Simulation summary

Nb3Ru4Pt (I4/mmm); PET-OMat-S (machine-learned potential); lowest optical phonon frequency at Γ (imaginary shown as negative) -73.44 cm-1
NiAuAgSn₂ (P3m1); PET-OMat-S (machine-learned potential); lowest optical phonon frequency at Γ (imaginary shown as negative) 58.16 cm-1
In₃TlAl₂Sb₆ (Pmm2); PET-MAD-S 1.6 (machine-learned potential); lowest optical phonon frequency at Γ (imaginary shown as negative) 28.32 cm-1
Y₂NBi (P4/nmm); PET-MAD-S 1.6 (machine-learned potential); lowest optical phonon frequency at Γ (imaginary shown as negative) 50.68 cm-1
Pb₂GeO₄ (I4/mmm); DFT-LDA; lowest optical phonon frequency at Γ (imaginary shown as negative) -68.22 cm-1
RuZn₇ (Fm-3m); PET-OMat-S (machine-learned potential); lowest optical phonon frequency at Γ (imaginary shown as negative) 85.84 cm-1
Eu₂MnH₆ (P-3m1); MACE-MPA-0 (machine-learned potential); lowest optical phonon frequency at Γ (imaginary shown as negative) 98.03 cm-1
AgCu₃Al₆ (P3m1); SevenNet-0 (machine-learned potential); lowest optical phonon frequency at Γ (imaginary shown as negative) 53.27 cm-1
V₈W (I4/mmm); DFT (PBEsol); lowest optical phonon frequency at Γ (imaginary shown as negative) 130.1 cm-1
SrMg₃PbN₄ (Cm); DFT (PBEsol); lowest optical phonon frequency at Γ (imaginary shown as negative) 48.36 cm-1
SrNa₂SiTe₄ (I222); SOGGA; lowest optical phonon frequency at Γ (imaginary shown as negative) -30.58 cm-1
BaIrCu₂ (R-3m); PET-OMat-S (machine-learned potential); lowest optical phonon frequency at Γ (imaginary shown as negative) 43.88 cm-1
Cu₆TaVTe₈ (P-4m2); MACE-MPA-0 (machine-learned potential); lowest optical phonon frequency at Γ (imaginary shown as negative) 42.06 cm-1
BaInP (P63/mmc); PET-OMat-S (machine-learned potential); lowest optical phonon frequency at Γ (imaginary shown as negative) -92.25 cm-1
LaSi₂ (I4₁/amd), using the CmSi2 lattice constants; DFT (PBEsol); lowest optical phonon frequency at Γ (imaginary shown as negative) 136.3 cm-1
Ir₈Co (I4/mmm); DFT (PBEsol); lowest optical phonon frequency at Γ (imaginary shown as negative) 118.6 cm-1
YScNb2Si2 (Ima2); SevenNet-0 (machine-learned potential); lowest optical phonon frequency at Γ (imaginary shown as negative) 63.90 cm-1
Hf₄AuCu₂Ga (R-3m); HSE06 hybrid DFT; lowest optical phonon frequency at Γ (imaginary shown as negative) 58.72 cm-1
La₂OS₂ (P4/nmm); HSE06+D3(BJ); lowest optical phonon frequency at Γ (imaginary shown as negative) -26.65 cm-1
Mo5Fe3 (Cmmm); MACE-MPA-0 (machine-learned potential); lowest optical phonon frequency at Γ (imaginary shown as negative) 61.48 cm-1
Pb₂HfNbO₆ (Fm-3m); DFT (PBEsol); lowest optical phonon frequency at Γ (imaginary shown as negative) -99.09 cm-1
CdHg2S2Se (R3m); r2SCAN meta-GGA; lowest optical phonon frequency at Γ (imaginary shown as negative) 20.75 cm-1
W₅VN₆ (P3m1); MACE-MPA-0 (machine-learned potential); lowest optical phonon frequency at Γ (imaginary shown as negative) 30.27 cm-1
Sc₄AuAg₂In (R-3m); DFT (PBEsol); lowest optical phonon frequency at Γ (imaginary shown as negative) 40.12 cm-1
Rb₄KNaLi₂Te₄ (I-42m); PET-OMat-S (machine-learned potential); lowest optical phonon frequency at Γ (imaginary shown as negative) 25.30 cm-1
CH3Cl (P21/c), at 4 GPa; rVV10; lowest optical phonon frequency at Γ (imaginary shown as negative) 66.45 cm-1
In₄GeSb₂Se (I-42m); PET-MAD-S 1.6 (machine-learned potential); lowest optical phonon frequency at Γ (imaginary shown as negative) 40.20 cm-1
LiYbSe₂ (R-3m); HSE06 hybrid DFT; lowest optical phonon frequency at Γ (imaginary shown as negative) 122.2 cm-1
CrFe5Zn2 (I4/mmm); PET-OMat-S (machine-learned potential); lowest optical phonon frequency at Γ (imaginary shown as negative) 130.5 cm-1
MgLa₂SiSe₆ (R-3); SevenNet-0 (machine-learned potential); lowest optical phonon frequency at Γ (imaginary shown as negative) 60.00 cm-1
hexagonal close-packed Lu, uniaxially strained by -0.75% along [11-20]; SevenNet-l3i5 (machine-learned potential); lowest optical phonon frequency at Γ (imaginary shown as negative) 55.16 cm-1
In₂Ga₂PSb₃ (P-4m2); DFT (PBEsol); lowest optical phonon frequency at Γ (imaginary shown as negative) 39.79 cm-1